{"formula": "WTi2Al3", "sg": "Amm2", "case": "+2.4% uniaxial strain along [001]", "xc": "HSE06", "electronic density of states near the Fermi level (within about 0.2 eV) [states/eV per atom]": 0.425}
{"formula": "rhombohedral Zr4SiN5", "sg": "R-3m", "xc": "PBEsol", "V/N [Å3/atom]": 11.0}